BEEF-vdW on rev-vdW-DF2 geometries run on bare tetragonal SrTiO3(001), TiO2-ended, ordered monolayer of the phosphonic acid C4H11O3P (R-PO(OH)2 → RPO3H* + H*, R = butyl, H* on a surface anion), coverage 4.95 molecules nm⁻², 3 per surface cell (remark: not checked against measurements; a proton has passed between the heads, so the equation gives their average form) finished: average reaction energy per adsorbate (uncoated surface and gas as reference, negative = favourable) = -2.09 eV
r2SCAN ΔSCF on r2SCAN+rVV10 geometries run on hydroxyl-covered wurtzite-type ZnO(0001) bearing 5.6 bridge-bonded OH groups per square nanometer, surface Zn atom (bonded to 4 O; 1.2 Å below the adsorbate-free surface's top heavy atom; one of 2 alike) beside intact adsorbed ClF3, surface coverage 0.92 nm⁻² (remark: its lab check passed, but had no case like this; the slab has an unscreened polarization field; partly dissociated, with a bond stretched by over 18%; the slab's own field lowers the top's lines by roughly 0.2 eV against the substrate's; its calibration, in a metal, may not carry over; at best metastable, as a reacted form is lower; a bond of the surface opens) finished: BE(Zn 2p3/2) relative to E_vac of the surface prior to adsorption (single-line experimental calibration) = 1024.70 eV
r2SCAN+rVV10 run on polar orthorhombic (Pca21) ZrO2 with Nd on 6.25% of the cation sites and compensating vacancies on 1.56% of the O sites, (001) film at 0% biaxial strain, one quasi-random Zr30Nd2O63 cell, uniform polarization reversal with the polar and spacer layers swapping roles (remark: not checked against measurements) finished: transition-state energy for polarization switching, relative to the initial polar state = 35.3 meV per formula unit, energy difference between the reversed and initial states at fixed dopant positions = 23.1 meV per formula unit, ferroelectric polarization P_s along c, half of the total reversal 2P_s = 46.4 μC cm⁻²
rev-vdW-DF2 run on HCOO adsorbed at Ru(0001) with 1.9 nm⁻² of pre-adsorbed chd, 1.59 nm² cell, chd: 1,3-cyclohexadiene finished: sum of net atomic Bader charges over the adsorbate = -0.65 e, ΔWF on adsorption = -0.09 eV, top harmonic vibrational frequency of the adsorbed species = 2916 cm^-1
DD-r2SCAN + one-dimensional multiphonon theory with HSE06 coupling run on anatase TiO₂ (space group I4₁/amd, tetragonal), N_O defect, total magnetic moment 1 μB for q = +2 and 0 μB for q = +1, metastable configuration at q = +1 (remark: one charge is never the lowest (negative U); it has rearranged away from the named sites; a lower electronic state was found; one vibration describes it poorly; the host also self-traps holes; such values missed their lab check badly, and real capture can be far faster) finished: hole trapping cross-section at 300 K, direct multiphonon mechanism, trap charge +1 before capture = 4.2e-23 cm²
HSE06 hybrid DFT run on zinc-blende GaSb, migration of the Cu interstitial, path: the lowest for long-range travel, charge +1 (remark: a rival form or path lies close; not checked against measurements) finished: pressure derivative of the migration barrier, dE_m/dP = -4.7 Å3, minimum ∂E_m/∂ε_biax over orientations, (001) plane, tensile strain positive = 18 meV/%, highest slope of migration energy vs. tensile biaxial strain in the (001) plane among hop orientations = 19 meV/%, smallest signed change in migration barrier per unit tensile strain over all orientations, uniaxial stress along [110] = 8 meV/%, max. dE_m/dε over orientations (uniaxial stress ∥ [110], tensile ε > 0) = 10 meV/%
r2SCAN meta-GGA run on rearranged amorphous Al₂O₃ with F, one impact of a neutral 35 eV Ar atom, at the instant of maximum force on the projectile, normal incidence onto a 0 K slab, aimed 0.1 Å from the highest Al, flight line 0.84 Å from F (1.3 Å above the top) and 0.10 Å from Al (at the top) (remark: not checked against measurements; one trajectory, not a mean; a learned potential made the glass) finished: potential energy change ΔE_pot from the resting slab and far-off projectile = 8.89 eV
PBEsol ΔSCF on r2SCAN+rVV10 geometries run on (2×1)-reconstructed Si(100) surface with each dimer atom capped by one F, C atom (in C8H24N4Ta; bonded to 3 H and N; one of 8 alike) of reacted Ta(NMe2)5 (split into C8H24FN4Ta (with F from the slab, with no bond to the surface) and C2H6N (on Si)), surface coverage 0.85 nm⁻² (remark: its lab check passed, but had no case like this; other products may be lower) finished: BE(C 1s) relative to E_vac of the surface prior to adsorption (single-line experimental calibration) = 291.00 eV
rev-vdW-DF2 run on Al(CH₃)₂Cl on Al/Rh-terminated RhAl(110) in the presence of preadsorbed CH₂CHCH₂ (3.0 × 10¹⁴ cm⁻²), supercell area of 1.01 nm² (remark: this method missed its lab check on clean surfaces) finished: adsorbate binding energy (negative = attractive) = -1.47 eV, change in E_ads with respect to the pristine surface (positive = less strongly bound) = 0.15 eV
DD-r2SCAN run on rutile SnO₂ (space group P4₂/mnm, tetragonal), (Vac_Sn–Nb_Sn) defect complex, most stable geometry for each charge state (remark: not checked against measurements) finished: relaxation volume (charge state -2, electron reservoir at the VBM) = 6.5 Å3, trace of the relaxation volume tensor for q = -2, E_F at the CBM = -10.7 Å3
r2SCAN+rVV10 run on unsupported 4-cation-layer Hf₀.₅Zr₀.₅O₂ (110) slab cleaved from the centrosymmetric orthorhombic Pbcn phase, Miller indices referred to a 5.0 × 5.7 × 5.2 Å cell, alternating Hf and Zr planes, 2 H₂O adsorbed per 39 Å² cell on each surface (remark: not checked against measurements) finished: mean Bader charge of the cations in cation layer 1, counted inward from the surface and averaged over the two faces = 2.68 e, mean Bader charge of the cations in cation layer 2, counted inward from the surface and averaged over the two faces = 2.68 e
DFT (PBEsol) run on α-cristobalite SiO2(101) with 4.9 single silanols per nm², band of the O-H stretch of hydrogen-bonded OH bonded to Si (one mode per cell) at the reacting site after the step O-SiMe3* + AlCl3 → O-AlCl2* + SiMe3Cl (earlier: SiMe3(NMe2) binds at O-H and loses NMe2 as HNMe2), 1.6 nm² cell (remark: such values missed their lab check in r2SCAN+rVV10; the product may have lower forms) finished: ω_harm = 3411 cm^-1